1. trigonal iron vanadium telluride FeVTe₂ (P3̄m1): r2SCAN maximum local magnetic moment 3.28 μB, magnetisation μ0M 0.00 T, absolute spin polarisation at the Fermi level 0.00 %, energy of the lowest non-ferromagnetic order relative to the ferromagnetic state -96 meV per magnetic atom